compound  system  theory  remark  result
heavily doped SiGe (F-43m) with 3.12% substitution of Si by Sb ([Sb] = 7.3×10²⁰ cm⁻³)  ordered alloy, periodic array of neutral dopants, at the undoped r2SCAN lattice  r2SCAN  not checked against measurements  ⟨Δa/a⟩ expected on full cell relaxation 0.271 %; dopant-induced linear strain normalized to dopant density 3.71 Å³; theoretical bandgap variation arising from impurity-induced lattice strain alone 0.013 eV
CH₃C(CH)NC(ads) → CH₃CCH(ads) + CN(ads) on mixed-terminated (Ni/Si) NiSi(111)  -  harmonic transition-state theory on r2SCAN+rVV10//rev-vdW-DF2  the same calculation in rev-vdW-DF2 missed its lab check on barriers; the surface itself rearranges  log10(k_1/s⁻¹), forward step, T = 200 °C 5.0; log10(k_1/s⁻¹), forward step, T = 300 °C 6.5; log10(k_1/s⁻¹), forward step, T = 400 °C 7.6
clean AlAs(110)  reaction N (adatom) + As (top layer) → N (top layer) + As (adatom) (an adatom's exchange into the top layer), 1.36 nm² cell  RPBE//r2SCAN+rVV10  not checked against measurements; a lower path may exist  E_act 0.23 eV; reverse barrier height E_b,rev 1.50 eV
Co at the Cu(111)/3C-SiC(111) coincidence interface with Si-terminated SiC  substituting on the most compressed Cu site, one solute atom per 0.72 nm², matched at 13:9 surface cells, rotated by 13.9°, SiC strained by -1.4% and -1.4%  r2SCAN  not checked against measurements; an idealized interface, with no sites tried inside the SiC  dopant or impurity segregation energy, bulk Cu substitutional site as zero (negative if trapped) 0.02 eV
non-polar orthorhombic (Pbcn) HfO2 with Cd on 9.38% of the cation sites and compensating vacancies on 4.69% of the O sites  stress-free, one quasi-random Hf29Cd3O61 cell  r2SCAN+rVV10  -  Cd effective coordination number 4.9; mean bond length around Cd 2.231 Å; Hf effective coordination number 5.6; mean bond length around Hf 2.070 Å; O effective coordination number 2.9; mean bond length around O 2.079 Å
alpha-quartz silicon(IV) oxide  complex of substitutional Ge on the Si site and substitutional C on the O site, charge 0, spin 1, about C1 symmetry, nucleus: Si with 3 O at 1.60 to 1.62 Å and 1 C at 1.79 Å, 1.79 Å from the atom with the most spin  r2SCAN on HSE06 geometries  -  Voronoi atomic spin population ρ 0.034 electrons
isolated slab with 4 metal-atom layers built from bulk P21/c HfO₂ in the (011) orientation  bare  r2SCAN+rVV10  not checked against measurements; the k-mesh can miss a band edge  mean electron affinity χ of the two faces, referenced to the bulk conduction band minimum 1.84 eV
Sn adatom on free-standing graphene with a tetravacancy (one C and its three nearest neighbours removed)  -  rev-vdW-DF2 on r2SCAN+rVV10 geometries  the same calculation in r2SCAN+rVV10 missed its lab check; a lower path may be missing  transition-state energy for penetration relative to the free atom -0.25 eV; energy at the through-sheet saddle point with respect to an adatom on the defect-free sheet 0.23 eV